Computed values

Calculations on the NbNiAs (001) surface [Pnma] (14.4 Å thick) with PBEsol yield a density of states within about 0.2 eV of the Fermi energy of 0.559 states/eV per atom.